compound & symmetry & case & theory & remark & configurational energy (R3 ordering taken as zero) [meV per atom] \\
\hline
ordered Ga0.5Al1.5O3 & No. 148 & R-3 order with 50% unlike pairs & SevenNet-0+D3(BJ) (machine-learned potential) & - & 2.600 \\
Mg2TiSiO6 & R-3 & R-3 order with 100% unlike pairs & HSE06 & doubtful: it includes the strain energy of another functional's geometry & 9.057 \\